{"formula": "Cr at the Σ5 symmetric tilt grain boundary with [001] tilt axis and (310) GB plane in bcc Mo", "case": "solute coverage of one atom per 0.78 nm²", "xc": "RPBE", "remark": "only its sign in r2SCAN was checked against measurements", "change in Griffith work of interfacial separation per solute atom (Rice-Wang, negative if embrittling), solute at the energetically preferred site on either fracture surface [eV]": -0.19}
{"formula": "B at the coincidence interface of Cu(111) with Ta-terminated WC-type TaN(0001)", "case": "one solute atom per 0.66 nm², matched at 4:3 surface cells, rotated by 30°, TaN strained by -0.6% and -0.6%", "xc": "RPBE", "remark": "the same calculation in r2SCAN missed its lab check; an idealized interface, with no sites tried inside the TaN; the conductor would break within itself first", "Rice-Wang change in work of separation per solute atom, solute on the TaN fracture surface (negative if embrittling) [eV]": -0.16}